We ran HSE06-D3(BJ)//r²SCAN+rVV10 on the reaction O-H* + O-In(OH)2* → (O)2In(OH)* + H2O (condensation; following O-H* + InMe3 → O-InMe2* + CH4 and then O-InMe2* + H2O → O-InMe(OH)* + CH4 and then O-InMe(OH)* + H2O → O-In(OH)2* + CH4; the grafted In is bonded to one O and one OH of the surface) on amorphous SiO$_2$ with 4.1 × 10¹⁴ OH groups/cm² (1.45 nm² cell) (remark: not checked against measurements; one patch of a glass that a learned potential made) and found that its reaction barrier is 0.22 eV, its back-reaction barrier from the surface-bound products is 0.15 eV and its overall barrier height including desorption, max(E$_j$ − E$_i$) over all states i and later states j is 0.98 eV.
We ran r2SCAN meta-GGA on the metal with the most spin at an O vacancy holding one H (charge 0; with one electron trapped on metals) in amorphous InGaZnO4 of low density (5.53 g/cm³) (remark: not checked against measurements; a learned potential made the glass; this method's Ga and In couplings were 30 to 70% too small in two measured radicals; the isotropic part lacks core polarization; such forms are almost never the stable ones; most sites may ionize in a larger cell; some sites aren't minima in HSE06) and found that its isotropic ¹¹⁵In hyperfine coupling (mean over the 3 sites where it's bonded to 4 O and 1 H) is 4260 MHz and its A$_{iso}$, ¹¹⁵In (mean, 3 sites bonded to 5 O) is 3716 MHz.
When the reaction Co(CO)* → Co* + CO* on Si-terminated CoSi2(111) is calculated with rev-vdW-DF2 (remark: this method missed its lab check; the barrier may be too low, as DFT didn't follow the whole path), the E$_a$ from the adsorbed reactant is 1.57 eV.
We ran DFT (PBEsol) on antisite disorder in OsSi [Pm-3m] (long-range order parameter 0.75, where 1 is ordered and 0 random, begun with parallel moments) (remark: the lattice partly rebuilt itself on relaxing; relaxed without spin) and found that its d$_{min}$(Os–Os) is 2.51 Å, its shortest Os–Si distance is 2.27 Å and its d$_{min}$(Si–Si) is 2.23 Å.
We ran HSE06 hybrid DFT on interstitial H near the interface of Hf0.5Zr0.5O2/SiO2 on Si(001) (2.3 Å into the amorphous Hf0.5Zr0.5O2 from interface 2, the first interface of SiO2 with Hf0.5Zr0.5O2, bonded to 1 O at charge +1, bonded to 2 Hf at charge -1) (remark: one site in one model; includes a wider rearrangement of the stack; not converged with the cell's size; this method missed its lab check; includes rebonding) and found that its ΔQ between the relaxed geometries of charge states +1 and -1 is 21.6 amu^½ Å.
When substitutional Cu in diamond-cubic germanium (at the measured lattice, charge 0, spin 1/2, about Cs symmetry, nucleus: Cu with 4 Ge at 2.30 to 2.38 Å, part of the defect and with the most spin) is calculated with HSE06 hybrid DFT (remark: probably depends on the cell's size; sensitive to the k-mesh), the Voronoi atomic spin population ρ is 0.139 electrons, the PAW-sphere s spin population of the atom is -0.001 electrons, the N$_p$↑ − N$_p$↓ in the atom's PAW sphere is 0.025 electrons and the d contribution to the site's PAW-sphere spin magnetisation is 0.047 electrons.
When an N atom (in C16H41N4Ta; bonded to H, 2 C and Ta) of reacted Ta(NtBu)(NEt2)3 (turned into C16H41N4Ta (with H2 from the slab, on O)) on a-Al$_2$O$_3$ with OH coverage of 7.2 nm⁻² (coverage 0.45 per nm²) is calculated with PBEsol ΔSCF on r²SCAN+rVV10 geometries (remark: not checked against measurements; one small patch, and a learned potential made the glass; the surface is metastable, as it has a lower form; other products may be lower), the ΔBE(N 1s) relative to N coordinated to 2 C and one Ta in gaseous Ta(NtBu)(NEt2)3 is 1.98 eV.
When an O atom (neighbours Ga at 1.85 Å (which has 5 O), In at 2.05 Å (5 O), In at 2.12 Å (5 O); 2.39 Å from the defect) at an O vacancy (charge +2; the missing O was bonded to 3 In and 1 Ga; nearest metals In at 2.2 Å, Ga at 2.2 Å, In at 2.3 Å, In at 2.5 Å and In at 3.3 Å) in amorphous ternary oxide containing indium and gallium in a mole ratio of 3 to 1 is calculated with LAK with a full core hole on r²SCAN geometries (remark: such values missed their lab check; a learned potential made the glass; the structure isn't a minimum in HSE06), the defect-induced shift of the same atom's O K-edge onset is -0.48 eV and the shift of the intensity-weighted mean energy of the O K-edge absorption vs. the same atom with the defect absent is -0.01 eV.
We ran HSE06 hybrid DFT on an In vacancy near the In-terminated InAs(001)/HfO$_2$ interface (3.5 Å into the InAs from interface 2, the lower cation-terminated (001) face of InAs against HfO2, at a site bonded to 4 As) (remark: one site in one model; shallow levels aren't counted; the defect moves or rebonds away from this site) and found that its q (E$_{VBM}$ ≤ E$_F$ ≤ E$_{CBM}$, InAs) is 1 e.
When Ti in an interstitial position in zircon-type hafnium silicate is calculated with G0W0@r²SCAN + r²SCAN relaxation energies (remark: a lower state may be missing; less sure for a partly filled d or f shell; an unsure finite-size correction; the host's gap may be too narrow; not converged with the cell's size; not checked against measurements), the charge-state transition level (3+/4+) referenced to the VBM is 2.47 eV.
We ran r²SCAN on HSE06 geometries on the Li-S pair (Li$_{\mathrm{Al}}$–S$_{\mathrm{N}}$) in wurtzite aluminum nitride [P6$_3$mc] (charge 0, spin 1/2, about Cs symmetry, nucleus: Al with 4 N at 1.89 to 1.90 Å, 2.82 Å from the atom with the most spin) and found that its ²⁷Al C$_Q$ is 1.64 MHz and its Voronoi atomic spin population ρ is -0.004 electrons.
We ran HSE06 hybrid DFT on interstitial O in amorphous In-Ga-Zn oxide (In:Ga:Zn = 3:1:1) (at a site where it rests at charge 0 as a peroxide ion, with O bonded to Zn at 1.99 Å, In at 2.18 Å, and O bonded to In at 2.15 Å, In at 2.24 Å, In at 2.64 Å) (remark: a learned potential made the glass; not checked against measurements, and a related check on crystals missed; a single hole may be bound too weakly; one site in one model; includes a lasting rearrangement of the glass) and found that its charge-state transition level (2-/-) under the CBM is 1.02 eV and its charge-state transition level (2-/-) referenced to the VBM is 1.17 eV.
We ran r2SCAN meta-GGA on tin at the Σ3 (111) coherent twin boundary with a [1-10] tilt axis in fcc rhodium (substituting for Rh, 5.33 solute atoms per nm²) (remark: the solute's site lies off the boundary plane) and found that its closest Sn-Rh approach is 2.69 Å, its net atomic charge of the Sn solute from Bader analysis is 0.90 e and its Δδ$_n$ (normal expansion, relative to clean GB) is 0.16 Å.
When a slab model of the tetragonal Hf$_{0.5}$Zr$_{0.5}$O$_2$ (101) surface (P42/nmc, free-standing, 6 cation layers) (indexed on a 3.6 × 3.6 × 5.2 Å cell, Hf and Zr in alternate planes, bare, doped with 1 Ca for Hf and 1 O vacancy per 45 Å² cell, dopants in the outermost cation layer) is calculated with one-shot HSE06 on r²SCAN+rVV10 orbitals and geometries (remark: not checked against measurements; the doped film is only metastable), the Ca incorporation energy per Ca (rock-salt CaO in, monoclinic HfO$_2$ out) is -1.674 eV per Ca.
When a Na substitutional on Ga in ZB gallium arsenide (in its lowest form at each charge) is calculated with DD-r²SCAN (remark: the spin is unsure), the relaxation volume in charge state 0 is 13.9 Å^3, the lowest (most negative or least positive) strain derivative of the formation energy among defect orientations, (001) biaxial tension, q = 0 is -102 meV/%, the biaxial strain coefficient of the defect formation energy ((001) plane, tensile positive), highest value over all orientations, charge state 0 is -60 meV/%, the minimum ∂E$_{form}$/∂ε over orientations, uniaxial tension along [110] with lateral relaxation, charge state 0 is -61 meV/% and the strain sensitivity of the defect formation energy under [110] uniaxial tensile stress, signed maximum over orientations (q = 0) is -30 meV/%.
When an O atom (bonded to 1 In, 2 Ga and 1 Zn; 3.57 Å from the defect) at interstitial H (charge +1; as a hydroxyl; nearest metals Ga at 2.4 Å, Ga at 2.6 Å, Ga at 2.8 Å, In at 3.1 Å and Zn at 3.1 Å) in amorphous In-Ga-Zn oxide (In:Ga:Zn = 2:1:1) is calculated with LAK on r²SCAN geometries (remark: such values missed their lab check; a learned potential made the glass), the ¹⁷O quadrupole coupling constant (C_Q) is 4.06 MHz.
We ran optB88-vdW//rev-vdW-DF2 on the reaction Ir(Me-amd)(CO)$_2$* → Ir(CH$_3$NC(CH$_3$)NCH$_2$)(CO)$_2$* + H* on Ir(111) precovered with 7.4 Si per nm² (1.61 nm² cell, Me-amd: N,N'-dimethylacetamidinate) (remark: the same calculation in rev-vdW-DF2 missed its lab check on clean surfaces' barriers; the surface itself rearranges; it binds differently on the clean surface) and found that its ΔE$_a$,app (covered − clean), with gas-phase reference states is 0.91 eV.
When the cleavage of the Ge–Ge bond in the Ge cluster model Ge(GeH$_3$)(OH)$_2$-GeH$_3$ by aqueous HF$_2$⁻ (no further explicit waters, etchant at 1 mol/L, associative path) is calculated with PBE0-D3(BJ)/SMD//B3LYP-D4 (remark: this method missed its lab check; the vibrations don't confirm a saddle; with so few waters the separated reactants lie too high, so the etchant seems too reactive), the relative Gibbs energy of TS2 (Ge-Ge cleavage, 25 °C, separated reactants = 0) is 103.3 kJ/mol.
We ran TASK on r²SCAN geometries on β-Ga$_2$O$_3$ (space group C2/m) doped with 6.3×10²⁰ cm⁻³ Nb substituting for 1.67% of the Ga (periodic array of neutral dopants, site beside 6 O, at the undoped r2SCAN lattice, site symmetry m, no spin-orbit coupling) (remark: not checked against measurements; the band is ill-defined, so it's taken as rigid; dopant states pin the Fermi level, so the carrier count is an estimate) and found that its Fermi level position above the CBM is 0.503 eV.
When an O atom (neighbours Zn at 1.95 Å (which has 4 O), Zn at 2.03 Å (4 O), In at 2.06 Å (6 O), Zn at 2.26 Å (5 O)) in amorphous ternary oxide containing indium and zinc in a mole ratio of 1 to 2 (defect-free, quenched sample 7, 1 eV broadening, energy scale calibrated to ZnO's measured peak) is calculated with r²SCAN with half a core hole (remark: such values missed their lab check; a learned potential made the glass), the O K-edge onset energy (σ = 0.25 Mb) is 531.18 eV, the centroid energy of the O K-edge absorption spectrum between 528 and 548 eV is 538.77 eV, the photon energy of the 1st of 4 absorption maxima at the oxygen K edge is 533.3 eV, the energy position of oxygen K-edge XANES peak 2 of 4 is 535.0 eV, the E$_{peak}$ (O K-edge absorption, peak 3 of 4) is 541.8 eV and the E$_{peak}$ (O K-edge XAS, peak 4 of 4) is 546.2 eV.
We ran HSE06 hybrid DFT on oxygen vacancy near the Al$_2$O$_3$/In$_{0.5}$Ga$_{0.5}$As(110) interface (2.5 Å into the amorphous Al2O3 from interface 2, the lower (110) face of In0.5Ga0.5As against Al2O3, at a site bonded to 3 Al) (remark: one site in one model; one charge is only metastable; not converged with the cell's size; this method missed its lab check) and found that its thermodynamic charge-state transition energy (+1/0) from the valence band top of In$_{0.5}$Ga$_{0.5}$As is -0.66 eV, its conduction band minimum of In$_{0.5}$Ga$_{0.5}$As minus the (+1/0) charge transition level is 1.18 eV, its defect level (+1/0) above E$_V$ of a-Al$_2$O$_3$ is 2.75 eV and its E$_{CBM}$(a-Al$_2$O$_3$) − ε(+1/0) is 2.69 eV.
We ran a mean-field microkinetic model on optB88-vdW//rev-vdW-DF2 (worse than guessing on published processes) on plasma-free ALD of ZrSi$_2$ on the Si-terminated (021) face of ZrSi$_2$ (axes ordered c < a < b) with alternating ZrCl$_4$ and SiH$_3$CH$_3$ pulses, ZrCl$_4$ first (doses: 10 Pa for 2 s then 100 Pa for 10 s, with 5 s purges) (remark: this model missed its lab check; saturation is unsure, as dense layers rebuild the surface; no growth of ZrSi2, with solid SiC favoured; that may be false, as this functional puts deposition too far uphill) and found that its net Si growth per cycle at 100 °C is 0.00 atoms/nm², its net Zr growth per cycle at 100 °C is 0.00 atoms/nm², its net Si growth per cycle at 200 °C is 0.00 atoms/nm² and its net Zr growth per cycle at 200 °C is 0.00 atoms/nm².
We ran HSE06-D3(BJ)//r²SCAN+rVV10 on the etch step (*Si)(*SiH)2Si• + PF5(g) → (*Si)(*SiH)2SiF + PF4(g) (the dangling bond taking F from PF5) on hydrogen-terminated silicon (110) with one Si-H bond per top-layer atom (1.25 nm² cell) (remark: its k-points omit Γ, so the gap may be too wide) and found that its slab LUMO energy vs. vacuum after reaction, with any gas-phase product removed is -3.18 eV.
When the reactant complex of the gas-phase ligand exchange SiH3I + AlH3 → SiH4 + AlH2I (singlet) is calculated with ωB97X-D3(BJ), the ΔS with respect to the free reactants at 298 K and 1 bar is -115.9 J/(mol K) and the sum of Hirshfeld charges on the atoms of the first reactant is 0.25 e.